| formula | symmetry | theory | remark | result |
|---|---|---|---|---|
| Na2CoCl4 | Pnma | r2SCAN+U | - | gap slope with pressure -34.7 meV/GPa; calculated gap slope with log volume 0.65 eV; calculated least direct gap slope with log volume 0.65 eV; log moment slope with log volume 0.00; hydrostatic bulk modulus 18.8 GPa |
| Cs2AgRuCl6 | Fm-3m | r2SCAN+rVV10 | - | gap slope with pressure -20.9 meV/GPa; calculated gap slope with log volume 0.80 eV; calculated least direct gap slope with log volume 0.57 eV; log moment slope with log volume 0.24; hydrostatic bulk modulus 38.0 GPa |
| monoclinic Rb2GeS3 | C2/m | r2SCAN+rVV10 | - | gap slope with pressure -2.2 meV/GPa; calculated gap slope with log volume 0.04 eV; calculated least direct gap slope with log volume -0.35 eV; hydrostatic bulk modulus 19.6 GPa |
| triclinic CsS3 | P-1 | r2SCAN+rVV10 | - | gap slope with pressure -84.5 meV/GPa; calculated gap slope with log volume 1.28 eV; calculated least direct gap slope with log volume 0.36 eV; hydrostatic bulk modulus 15.2 GPa |
| monoclinic Cs2(H3PO4)(SeO4) | P2_1/c | r2SCAN | - | gap slope with pressure 102 meV/GPa; calculated gap slope with log volume -2.06 eV; calculated least direct gap slope with log volume -2.01 eV; hydrostatic bulk modulus 20.2 GPa |
| monoclinic CeCuS2 | P2_1/c | r2SCAN | - | gap slope with pressure -24.0 meV/GPa; calculated gap slope with log volume 1.74 eV; calculated least direct gap slope with log volume 0.85 eV; log moment slope with log volume 0.15; hydrostatic bulk modulus 72.7 GPa |
| cubic Ce3ThO8 | Pm-3m | r2SCAN | - | gap slope with pressure 15.3 meV/GPa; calculated gap slope with log volume -2.94 eV; calculated least direct gap slope with log volume -3.13 eV; hydrostatic bulk modulus 193 GPa |
| rhombohedral CaMgIn4S8 | R3m | r2SCAN | - | gap slope with pressure 66.2 meV/GPa; calculated gap slope with log volume -4.42 eV; calculated least direct gap slope with log volume -4.42 eV; hydrostatic bulk modulus 66.8 GPa |
| CdZn3S4 | P-43m | r2SCAN | - | gap slope with pressure 52.5 meV/GPa; calculated gap slope with log volume -3.85 eV; calculated least direct gap slope with log volume -3.85 eV; hydrostatic bulk modulus 73.3 GPa |
| cubic YRhTe | F-43m | r2SCAN | - | gap slope with pressure 62.9 meV/GPa; calculated gap slope with log volume -6.66 eV; calculated least direct gap slope with log volume -6.66 eV; hydrostatic bulk modulus 106 GPa |
| monoclinic BaAg(SO4)2 | C2/m | r2SCAN | - | gap slope with pressure -9.1 meV/GPa; calculated gap slope with log volume 0.31 eV; calculated least direct gap slope with log volume -0.07 eV; log moment slope with log volume 0.28; hydrostatic bulk modulus 34.3 GPa |
| hexagonal perovskite Ba5Ta4O15 | - | r2SCAN | - | gap slope with pressure -9.2 meV/GPa; calculated gap slope with log volume 1.16 eV; calculated least direct gap slope with log volume 1.34 eV; hydrostatic bulk modulus 126 GPa |
| monoclinic indium telluride chloride | P2_1/c | r2SCAN+rVV10 | - | gap slope with pressure -4.7 meV/GPa; calculated gap slope with log volume 0.08 eV; calculated least direct gap slope with log volume -0.11 eV; hydrostatic bulk modulus 17.5 GPa |
| cubic CaLa2Se4 | Fd-3m | r2SCAN+rVV10 | - | gap slope with pressure -31.8 meV/GPa; calculated gap slope with log volume 1.49 eV; calculated least direct gap slope with log volume 1.18 eV; hydrostatic bulk modulus 46.9 GPa |
| Ca5As3F | I4/mcm | r2SCAN | - | gap slope with pressure -35.1 meV/GPa; calculated gap slope with log volume 1.78 eV; calculated least direct gap slope with log volume -1.61 eV; hydrostatic bulk modulus 50.5 GPa |
| orthorhombic PbHfF6 | Cmme | r2SCAN | - | gap slope with pressure 52.8 meV/GPa; calculated gap slope with log volume -3.99 eV; calculated least direct gap slope with log volume -3.99 eV; hydrostatic bulk modulus 75.6 GPa |
| SrSeO3 | Pnma | r2SCAN | - | gap slope with pressure -7.0 meV/GPa; calculated gap slope with log volume 0.39 eV; calculated least direct gap slope with log volume 0.61 eV; hydrostatic bulk modulus 55.4 GPa |
| orthorhombic BaDy2NiO5 | Immm | r2SCAN+U | 4f levels left out; 4f moments left out | gap slope with pressure -28.9 meV/GPa; calculated gap slope with log volume 4.26 eV; calculated least direct gap slope with log volume 3.32 eV; log moment slope with log volume 0.04; hydrostatic bulk modulus 147 GPa |
| monoclinic LiBaBS3 | P2_1/c | r2SCAN | - | gap slope with pressure -51.4 meV/GPa; calculated gap slope with log volume 1.90 eV; calculated least direct gap slope with log volume 1.90 eV; hydrostatic bulk modulus 36.9 GPa |
| monoclinic BaVMoO6 | C2 | r2SCAN+U | - | gap slope with pressure -16.6 meV/GPa; calculated gap slope with log volume 1.39 eV; calculated least direct gap slope with log volume 1.31 eV; log moment slope with log volume 0.20; hydrostatic bulk modulus 83.5 GPa |
| monoclinic calcium heptafluorotantalate | P2_1/m | r2SCAN | - | gap slope with pressure -1.6 meV/GPa; calculated gap slope with log volume 0.11 eV; calculated least direct gap slope with log volume -0.32 eV; hydrostatic bulk modulus 64.7 GPa |
| MgZrV2O6 | P1 | r2SCAN+U | - | gap slope with pressure -8.0 meV/GPa; calculated gap slope with log volume 1.48 eV; calculated least direct gap slope with log volume 1.56 eV; log moment slope with log volume 0.24; hydrostatic bulk modulus 185 GPa |
| high-temperature monoclinic chromic iodide | - | r2SCAN+U+rVV10 | - | gap slope with pressure -86.0 meV/GPa; calculated gap slope with log volume 1.42 eV; log moment slope with log volume 0.20; hydrostatic bulk modulus 16.5 GPa |
| tetragonal Cu2InGaSe4 | I-4 | r2SCAN | - | gap slope with pressure 55.7 meV/GPa; calculated gap slope with log volume -3.63 eV; calculated least direct gap slope with log volume -3.63 eV; hydrostatic bulk modulus 65.3 GPa |
| monoclinic oxovanadium(V) phosphate | C2/m | r2SCAN+rVV10 | - | gap slope with pressure 22.7 meV/GPa; calculated gap slope with log volume -1.39 eV; calculated least direct gap slope with log volume -1.46 eV; hydrostatic bulk modulus 61.4 GPa |
| cubic K2LiAlF6 | Fm-3m | r2SCAN | - | gap slope with pressure 135 meV/GPa; calculated gap slope with log volume -7.77 eV; calculated least direct gap slope with log volume -7.77 eV; hydrostatic bulk modulus 57.7 GPa |
| orthorhombic SrLa3VO8 | Cmcm | r2SCAN | - | gap slope with pressure -41.4 meV/GPa; calculated gap slope with log volume 3.96 eV; calculated least direct gap slope with log volume 3.86 eV; hydrostatic bulk modulus 95.7 GPa |
| monoclinic MoTe2O7 | P2_1/c | r2SCAN | - | gap slope with pressure -49.8 meV/GPa; calculated gap slope with log volume 1.31 eV; calculated least direct gap slope with log volume 0.93 eV; hydrostatic bulk modulus 26.3 GPa |
| SrSnF4 | P4/nmm | r2SCAN+rVV10 | - | gap slope with pressure -179 meV/GPa; calculated gap slope with log volume 6.00 eV; calculated least direct gap slope with log volume 2.28 eV; hydrostatic bulk modulus 33.6 GPa |
| orthorhombic Ba2La4CuPtO10 | Cmmm | r2SCAN | - | gap slope with pressure 2.8 meV/GPa; calculated gap slope with log volume -0.35 eV; calculated least direct gap slope with log volume -2.79 eV; log moment slope with log volume 0.10; hydrostatic bulk modulus 124 GPa |
| Rb2AgRhF6 | Fm-3m | r2SCAN | - | gap slope with pressure 22.7 meV/GPa; calculated gap slope with log volume -1.29 eV; calculated least direct gap slope with log volume -1.68 eV; hydrostatic bulk modulus 57.1 GPa |
| tetragonal dicopper sulfide | - | r2SCAN | - | gap slope with pressure 30.0 meV/GPa; calculated gap slope with log volume -3.04 eV; calculated least direct gap slope with log volume -4.05 eV; hydrostatic bulk modulus 102 GPa |